compound & space group & case & method & result \\
\hline
ordered Ba$_{0.5}$Sr$_{0.5}$Rh$_{2}$GeAs & Amm2, No. 38 & - & r2SCAN & ρ 7.447 g/cm3; mean nearest-neighbor separation 2.617 Å; a-axis length 5.794 Å; b-axis lattice constant 5.793 Å; c 12.38 Å; average distance from Ba to its 20 nearest neighbors 3.666 Å \\
IrRuO$_{4}$ & Cmmm, No. 65 & 1:1 superlattice & r2SCAN & ρ 9.417 g/cm3; mean nearest-neighbor separation 1.948 Å; a-axis length 6.336 Å; b-axis lattice constant 6.340 Å; c 3.137 Å; average distance from Ru to its 6 nearest neighbors 1.971 Å \\
CoPt$_{3}$Si$_{8}$ & Cmmm, No. 65 & - & r2SCAN & ρ 8.000 g/cm3; mean nearest-neighbor separation 2.377 Å; a-axis length 7.991 Å; b-axis lattice constant 11.39 Å; c 3.963 Å; average nearest-neighbor distance at the 8-coordinate Pt site 2.484 Å \\
ordered Ba$_{0.5}$Sr$_{0.5}$As & P$\bar{6}$m2, No. 187 & - & r2SCAN & ρ 4.585 g/cm3; mean nearest-neighbor separation 2.935 Å; a-axis length 4.962 Å; c 6.365 Å; average nearest-neighbor distance at the 6-coordinate Sr site 3.143 Å \\
Nb$_{3}$Si$_{5}$As & C2, No. 5 & - & r2SCAN & ρ 6.148 g/cm3; mean nearest-neighbor separation 2.564 Å; a-axis length 4.828 Å; b-axis lattice constant 8.366 Å; c 6.607 Å; angle between the a and c axes of the conventional cell 90.20 degrees \\
Hf$_{2}$AuB$_{2}$ & Cmmm, No. 65 & - & r2SCAN & ρ 13.92 g/cm3; mean nearest-neighbor separation 2.238 Å; a-axis length 3.135 Å; b-axis lattice constant 12.85 Å; c 3.409 Å; average nearest-neighbor distance at the 6-coordinate Hf site 2.489 Å \\
GeI$_{2}$ & P3m1, No. 156 & - & r²SCAN+rVV10 & ρ 5.085 g/cm3; mean nearest-neighbor separation 3.000 Å; a-axis length 4.222 Å; c 20.72 Å; average nearest-neighbor distance at the 6-coordinate Ge site 3.000 Å \\
SrCa$_{2}$I$_{6}$ & P$\bar{6}$, No. 174 & - & r2SCAN & ρ 4.744 g/cm3; mean nearest-neighbor separation 3.377 Å; a-axis length 8.754 Å; c 4.901 Å; average distance from Sr to its 9 nearest neighbors 3.533 Å; average distance from Ca to its 9 nearest neighbors 3.446 Å \\
Y2Ag3Pt3P2 & Fmm2 & - & r2SCAN & ρ 10.32 g/cm3; mean nearest-neighbor separation 2.533 Å; a-axis length 7.769 Å; b-axis lattice constant 8.296 Å; c 11.46 Å; mean shortest distance from Pt to any other atom 2.391 Å \\
BaCd3Te4 & Cmmm & - & r2SCAN & ρ 6.387 g/cm3; mean nearest-neighbor separation 3.064 Å; a-axis length 9.036 Å; b-axis lattice constant 12.57 Å; c 4.509 Å; average nearest-neighbor distance at the 6-coordinate Cd site 3.121 Å \\
Zr4CuPd3Al4 & P2/m & - & r2SCAN & ρ 6.990 g/cm3; mean nearest-neighbor separation 2.738 Å; a-axis length 5.306 Å; b-axis lattice constant 5.280 Å; c 7.257 Å; angle between the a and c axes of the conventional cell 90.15 degrees \\
MgSe$_{2}$ & C2/m, No. 12 & - & PBEsol & ρ 4.171 g/cm3; mean nearest-neighbor separation 2.509 Å; a-axis length 6.747 Å; b-axis lattice constant 4.419 Å; c 5.343 Å; angle between the a and c axes of the conventional cell 114.4 degrees \\